First-principles data

Bi4Ag3La3 (I-43d)
functional: r2SCAN
volume: 28.2 Å³/atom

Sn4PrLa3O14 (R-3m)
functional: r2SCAN
bulk modulus: 174 GPa

PbNb2Zr (P42/mmc)
functional: r2SCAN
formation energy: -0.01 eV/atom

SnGeSeS (P21/m)
functional: AMSET without the carriers' screening of phonons (r2SCAN's bands fitted to HSE06's, with spin-orbit coupling)
share of polar phonons in the pure crystal's scattering of electrons at 900 K: 88 %
ratio of the best axis's peak power factor with electrons at 900 K by AMSET to the worst axis's at that doping: 2.1
peak power factor with electrons at 900 K by AMSET along the best axis: 54.0 μW/(cm K²)
conductivity with 10¹⁹ electrons per cm³ at 900 K by AMSET: 50 S/cm
mobility with 10¹⁹ electrons per cm³ at 900 K by AMSET: 31 cm²/(V s)

CuLiK3SiAs3 (P21/m), (001) face
functional: r2SCAN+rVV10
ionization energy: 3.32 eV

Sn4Sb (I41/a), (121) face
functional: r2SCAN
work function: 4.65 eV

chalcopyrite ZnGeP2 (I-42d)
functional: r2SCANh
static dielectric constant: 11.4
observed: static permittivity 11.48 (chalcopyrite)

Pm3S4 (I-42d)
functional: r2SCAN+rVV10
volume: 22.0 Å³/atom

BiNdTeO6 (P212121), temperature: 300, mass of: Nd, mass: 247.0
functional: Boltzmann equation in r2SCAN, with Nd's mass set to 247
share of the lattice thermal conductivity that is tunnelling between modes at 300 K by the Boltzmann equation in r2SCAN, with one element's mass changed: 18.35 %
share of the heat-carrying phonons' scattering that is by four-phonon collisions at 300 K by the Boltzmann equation in r2SCAN, with one element's mass changed: 7.0 %
free path beyond which half of the heat is carried at 300 K by the Boltzmann equation in r2SCAN, with one element's mass changed: 37.0 nm
lattice thermal conductivity along a at 300 K by the Boltzmann equation in r2SCAN, with one element's mass changed: 1.97 W/(m K)
lattice thermal conductivity along b at 300 K by the Boltzmann equation in r2SCAN, with one element's mass changed: 1.83 W/(m K)
lattice thermal conductivity along c at 300 K by the Boltzmann equation in r2SCAN, with one element's mass changed: 1.91 W/(m K)

CdAu6Y2 (I4/mmm)
functional: r2SCAN
volume: 20.2 Å³/atom

In3O4 (Fd-3m)
functional: r2SCAN+rVV10
net magnetic moment: 0.00 μB/atom

K6Ta3Nb3O24B4 (P-62m)
functional: r2SCAN
volume: 13.1 Å³/atom